DFT results

| compound | symmetry | case | method | remark | result | measured |
|---|---|---|---|---|---|---|
| Mg-doped zinc-blende BeO (16.7% of cations replaced) | - | σ = 0, single SQS configuration, Be40Mg8O48 | PBEsol | not checked against measurements | lattice constant a 3.928 Å | - |
| w-GaN with Ca at 18.8% of the metal sites and charge-balancing vacancies at 6.25% of the N sites | - | σ = 0, single SQS configuration, Ga39Ca9N45 | LDA | not checked against measurements | lattice constant a 3.250 Å; c-axis length 5.231 Å | - |
| Co-doped zinc-blende ZnO (4.17% of cations replaced) | - | σ = 0, single SQS configuration, Zn46Co2O48 | r²SCAN+rVV10 | not checked against measurements | lattice constant a 4.539 Å | - |
| CdS | F-43m | - | r2SCAN | - | a 5.875 Å | a = 5.83 Å (cF8) |